First-principles data

| compound | system | method | remark | result |
|---|---|---|---|---|
| amorphous ternary oxide containing gallium and zinc in a mole ratio of 1 to 5 | O atom (bonded to 1 Ga and 2 Zn; 3.06 Å from the defect) at an O vacancy with one H 2.4 Å away (charge -1; as H on metal; the missing O was bonded to 4 Zn; the metals nearest to the vacant site are Zn at 1.6 Å, Zn at 1.6 Å, Zn at 1.8 Å, Zn at 2.3 Å and Zn at 3.2 Å) | DFT (r2SCAN) | such values missed their lab check; a learned potential made the glass; the structure isn't a minimum in HSE06; it may ionize in a larger cell; metals trap two of the electrons, and in HSE06 such forms are almost never as stable as charge +1 | ¹⁷O C_Q 4.73 MHz; asymmetry parameter of the nuclear quadrupole interaction 0.22 |
| (0001)-oriented α-Al2O3 with a hydroxylated surface, 15.3 bridge-bonded OH per nm² | reaction O-H* + Cu(hfac)2 → O-Cu(hfac)* + Hhfac (first ligand exchange), lateral cell area of 1.37 nm² | ωB97M-V//r2SCAN+rVV10 | r2SCAN+rVV10 missed its lab check on barriers | overall reaction barrier, maximum energy rise from any state to a subsequent state, including product desorption 2.38 eV |